Compound	System	Theory	Remark	Result
amorphous phase of InGaZnO4 (3 K/ps quench)	O atom (bonded to 2 Ga and 1 Zn at 1.81 to 1.95 Å), sample 4, generated by quenching, no defect introduced	r2SCAN with semicore states	such values missed their lab check; a learned potential made the glass	¹⁷O C_Q 4.94 MHz
amorphous Al2O3 surface bearing 7.2 OH groups per nm²	reaction [C6H4N3]* + MoO2Cl2 → Cl* + [C6H4N3]MoO2Cl at a full inhibitor layer of benzotriazole (bound by benzotriazole + OH* → C6H4N3* + H2O; 3.6 per nm²), lateral cell area: 1.11 nm²	ωB97M-V//r2SCAN+rVV10	not checked against measurements; from a constrained structure, not a true saddle; one patch of a glass that a learned potential made; the slab has a lower form; the top may be a constrained point on the way into the layer	ΔE_TS (vs. separated reactants) 1.25 eV; surface reaction barrier starting from the adsorbed state 1.80 eV